DFT results

[PBEsol+D3(BJ)] Ga5AlP6 (space group C222), silicon incorporated on the phosphorus sublattice (next to 4 Ga), 1 out of 12 (remark: doubtful: it includes the strain energy of another functional's geometry): substitutional energy = 1.72 eV
[SevenNet-l3i5 (machine-learned potential)] 2H-stannic sulfide (space group P-3m1), iodine incorporated on the sulfur sublattice, (0001)-oriented, in-plane biaxial strain of +1.6%, 1 of 18 sites doped (remark: doubtful: it includes the strain energy of another functional's geometry): substitutional energy = -0.14 eV
[r²SCAN] ScTaN2 (space group P63/mmc), carbon incorporated on the nitrogen sublattice, 1 out of 16: substitutional energy = 2.13 eV
[r2SCAN+rVV10] Cd2ZnTe3 (space group Cm), indium incorporated on the zinc sublattice, 1 out of 5: substitutional energy = 1.11 eV